Computed values

| crystal | symmetry | case | functional | remark | result |
|---|---|---|---|---|---|
| the reaction SiN* → N* + Si* on Rh(111) | - | - | r²SCAN+rVV10//rev-vdW-DF2 | the same calculation in rev-vdW-DF2 missed its lab check; the slab's lower magnetic state isn't used | barrier height from the adsorbed reactant to the transition state 0.33 eV |
| electron attachment to an isolated GeCl₂(NH₂)₂ molecule with dissociation into neutral GeCl₂(NH₂) and the NH₂⁻ anion | - | - | r²SCAN-D4//ωB97X-D3(BJ) | not checked against measurements | thermochemical reaction threshold ΔE(0 K) 2.80 eV |
| single layer of WS₂ | - | recoil ejection of S from the surface, kick 25° from the outward normal at a random open azimuth to the S atom, which has 3 S-W bonds to the surface and is outermost, 1.39 nm² cell at 0 K, one trajectory after a recoil of 6.614 eV | r²SCAN molecular dynamics | - | outward normal displacement of S at t = 10.34 fs 0.56 Å; outward normal displacement of S at t = 21.75 fs 1.02 Å; outward normal displacement of S at t = 43.32 fs 1.54 Å; outward normal displacement of S at t = 77.3 fs 2.02 Å; outward normal displacement of S at t = 124.01 fs 2.54 Å; outward normal displacement of S at t = 174.97 fs 3.04 Å |
| clean (111) surface of copper | - | acetone adsorbed, 0.88 nm² periodic slab model | r²SCAN+rVV10 | - | closest O···Cu contact, O of the molecule to Cu of the surface 2.12 Å; Bader charge of the adsorbate -0.02 e |
| [Al(NMe2)3]2 adsorbed on α-cristobalite SiO2(101) with 4.9 single silanols per nm² | - | 0.61 intact molecules per nm² | r²SCAN+rVV10 | this method missed its lab check | ΔE_ads (negative means binding) -1.40 eV |
| TiN (100), bare | - | reaction [C4H7O]* + Ru(tmm)(CO)3 → [C4H7O]Ru(tmm)(CO)2* + CO (Ru(tmm)(CO)3 = tricarbonyl(trimethylenemethane)ruthenium) at a full inhibitor layer of butanal (bound by butanal → C4H7O* + ½ H2; 5.6 per nm²), less one molecule per cell,, surface cell area 1.78 nm², p = 10 Pa | transition-state theory on r²SCAN+rVV10 | not checked against measurements; from a constrained structure, not a true saddle; with estimated vibrations | Arrhenius activation energy referenced to the adsorbed state at 250 °C 2.26 eV; log10(ν / s⁻¹) of the reaction out of the adsorbed state at 250 °C 11.3; log10[k(250 °C)/s⁻¹] for the adsorbed precursor state reacting -10.5; log10 of the reactive sticking probability at 250 °C -23.5 |
| a Ga dangling bond (backed by two As and one O) near the interface of Al2O3 on cation-terminated In0.5Ga0.5As(001) | - | 0.5 Å into the In0.5Ga0.5As from interface 1, the upper cation-terminated (001) face of In0.5Ga0.5As against Al2O3, total charge +1, reaction: Ga-H + H in a bond of the channel → bare Ga + H2 | HSE06 | one path at one site in one model; the bonds that change differ from those named; the products have a lower arrangement; not checked against measurements | barrier height for the reverse reaction 1.09 eV |
| Ta on free-standing 1L h-BN with an H-passivated single-ring hexavacancy, one H on each of its 6 edge atoms | - | - | RPBE on r²SCAN+rVV10 geometries | not checked against measurements; leaving the opening costs more; a lower state that displaces an atom of the sheet isn't counted | penetration barrier through the sheet from the most stable site 0.43 eV |
| gas-phase reaction between WO₂Cl₂ and Si₂H₆ yielding the addition product WO(SiH₃O)(SiH₃)Cl₂ | - | - | PW6B95-D3(BJ)//ωB97X-D3(BJ) | not checked against measurements | enthalpy of activation at 298 K (singlet pathway, from separated reactants) 100.2 kJ/mol |
| single Cu adatom on Mn-substituted Ru(0001) (Mn in 1/4 of the top layer) | - | - | r²SCAN+rVV10 | not checked against measurements; the added element's arrangement is assumed | activation energy for adatom hopping along the easiest direction 0.354 eV |
| bare m-HfO₂(1̄11) surface | - | surface O atom (bonded to 2 Hf, and to Si of the adsorbate; level with the adsorbate-free surface's top heavy atom) beside intact adsorbed SiCl4, surface coverage 0.76 nm⁻² | r²SCAN ΔSCF on r²SCAN+rVV10 geometries | its lab check passed, but had no case like this; at best metastable, as a reacted form is lower | O 1s BE (vs. E_vac of the adsorbate-free surface, one-point calibration to experiment) 535.88 eV; ΔBE(O 1s) vs. the substrate peak 0.39 eV; initial-state term of ΔE_B(O 1s) relative to the substrate line -0.16 eV; O 1s core-level shift from the substrate line (final-state part only) 0.55 eV |
| the reaction SiH2Cl* → SiH2* + Cl* on Si-terminated Mo5Si3(110) | - | - | harmonic transition-state theory on rev-vdW-DF2 | this method missed its lab check on barriers | log10 k_fwd (s⁻¹) at 200 °C 3.5; log10 k_fwd (s⁻¹) at 300 °C 5.2; log10 k_fwd (s⁻¹) at 400 °C 6.4; log10 of the backward rate constant in site⁻¹ s⁻¹ at 300 °C and unit coverages 3.8 |
| decomposition step of surface-bound cyclic CH₂CH₂CH₂CH₂CH₂ to cyclic CH₂CH₂CH₂CH₂CH plus adsorbed H on Al/Ni-terminated NiAl(110) | - | - | r²SCAN+rVV10//rev-vdW-DF2 | the same calculation in rev-vdW-DF2 missed its lab check | barrier height from the adsorbed reactant to the transition state 1.24 eV; E_TS − E(gas-phase reactant) 0.83 eV |
| low-density a-InGaZnO₄ model with ρ = 4.75 g·cm⁻³ | - | O atom (bonded to 1 In, 1 Ga and 1 Zn; 3.75 Å from the defect) at an O vacancy holding one H (charge +1; as H on metal; the missing O was bonded to 1 In and 3 Zn; nearest metals Zn at 1.9 Å, In at 1.9 Å, Zn at 2.0 Å, Zn at 3.1 Å and Zn at 3.2 Å) | r2SCAN | such values missed their lab check; a learned potential made the glass | ¹⁷O quadrupolar coupling constant C_Q 4.33 MHz; quadrupolar asymmetry parameter η_Q 0.36 |
| diamond cubic Si | #227 | substitutional rhenium, charge 0, spin 1/2, about D2d symmetry, nucleus: Si with 4 Si at 2.35 to 2.36 Å, 4.52 Å from the atom with the most spin, mean of 4 alike | PBEsol on HSE06 geometries | another electronic state than HSE06's; not a gapped ground state in this method | atomic spin population (Voronoi partitioning) 0.004 electrons |
| N_O defect in a-In-Ga-Zn-O with a cation ratio of In:Ga:Zn = 1:3:2 | - | parent site O, CN = 3: Ga (1.84 Å), Zn (1.89 Å), In (2.16 Å) | HSE06 (relaxed in HSE06) | a learned potential made the glass; not checked against measurements, and a related check on crystals missed; one site in one model; may include the glass's own relaxation | U_eff 0.67 eV |
| reaction MoO2(acac)* → MoO(acac)* + O* on Mo(110) | - | acac: acetylacetonate | RPBE//rev-vdW-DF2 | this method puts whole depositions too far uphill | reaction energy with each species adsorbed separately -1.32 eV |
| the reaction CO* → C* + O* on Ir(211) precovered with 3.7 O per nm² | - | 1.09 nm² cell | harmonic transition-state theory on r²SCAN+rVV10//rev-vdW-DF2 | the same calculation in rev-vdW-DF2 missed its lab check on clean surfaces' barriers | log10 k_fwd (s⁻¹) at 200 °C -16.3; log10 k_fwd (s⁻¹) at 300 °C -11.4; log10 k_fwd (s⁻¹) at 400 °C -7.9; log10 of the backward rate constant in site⁻¹ s⁻¹ at 300 °C and unit coverages 5.9; log10 of the reactive sticking coefficient at 300 °C, neglecting site blocking by the layer -8.0 |
| a-TiO₂ with an OH site density of 4.1 sites/nm² | - | MoO2Cl2 adsorbed on a full inhibitor layer of bis(dimethylamino)dimethylsilane (bound by SiMe2(NMe2)2 + H* → SiC4H12N* + C2H7N; 2.0 per nm²), 1.46 nm² periodic slab model | rev-vdW-DF2//r²SCAN+rVV10 | not checked against measurements; one patch of a glass that a learned potential made | energy change on adsorption of the intact molecule (negative if bound) -0.89 eV |
| single gas-phase pair of neutral O and La atoms | - | lanthanum projectile, oxygen target at rest, energies in the laboratory system, classical scattering by the repulsive branch of the lowest state identified | scalar-relativistic r²SCAN | not checked against measurements; the basis may hold a barely bound electron too tightly | −(1/N)(dE/dx)_n at E = 29046 eV 2310 eV Å² |
| monoclinic ZrO2 | P21/c | vacancy of O next to a vacancy of O, charge +1, spin 1/2, on the O site with 4 Zr at a mean 2.21 Å and the O site with 3 Zr at a mean 2.09 Å, about C1 symmetry, nucleus: Zr with 7 O at 2.05 to 2.28 Å, 6.3 Å from the atom with the most spin | HSE06 | hardly checked against measurements for such a metal; much of the isotropic part may be the PAW potential's error; the isotropic part is numerically unsure by about 3 MHz; the orbital term is left out, and may be large; the isotropic part lacks core polarization | zirconium-91 principal hyperfine coupling (smallest in magnitude) -5.91 MHz; intermediate-magnitude principal value of the ⁹¹Zr hyperfine tensor -6.28 MHz; zirconium-91 principal hyperfine coupling (largest in magnitude) -7.66 MHz |
| CH₂CHCHC* → CHCHCHC* + H* on the Al-terminated RuAl(100) surface | - | - | optB88-vdW//rev-vdW-DF2 | the same calculation in rev-vdW-DF2 missed its lab check | barrier height from the adsorbed reactant to the transition state 1.30 eV |
| a-SiN:H with 20 at.% H (Si₄₄N₆₂H₂₆ model) | - | reaction Si-H + HBr → Si-Br + H2 of one molecule with one Si-H bond, average of 3 typical bonds | r²SCAN on r²SCAN+rVV10 geometries | barely checked against measurements; the glass is a bond-switching model; probably about 0.2 eV too low, to judge by coupled cluster on molecules; many such bonds gave no path | transition state energy E_TS (referenced to the free gas and pristine glass) 2.06 eV; ΔE‡ relative to the molecule's lowest minimum beside the bond 0.78 eV |
| gas-phase reaction Ru(N₂)⁺ → Ru + N₂⁺ | - | - | ωB97M-V//ωB97X-D3(BJ) | not checked against measurements; unsure, as CCSD(T) disagrees; an atom's spin-orbit lowering may be too small | dissociation energy D_0 9.73 eV |